Computed values

Within DFT-r2SCAN, rhombohedral Hf2Au2Zn15 (R-3m) is found to have a Fermi-level density of states g(EF) in the presence of SOC of 0.24 per eV per atom.